Computed values

We ran HSE06 on BaCaAg2Zn2 in P-3m1 and found that its density of states within about 0.2 eV of the Fermi level is 0.527 states/eV per atom.
When CuTiSn in P63mc is calculated with LDA, the density of states within about 0.2 eV of the Fermi level is 0.583 states/eV per atom.
When HfSnS3Te in P3m1 (using the TiSnS3Te cell parameters) is calculated with LDA, the density of states within about 0.2 eV of the Fermi level is 0.476 states/eV per atom.
When Rh3PtGa2 in P-3m1 (on the lattice of Rh3NiGa2) is calculated with r2SCAN, the density of states within about 0.2 eV of the Fermi level is 0.471 states/eV per atom.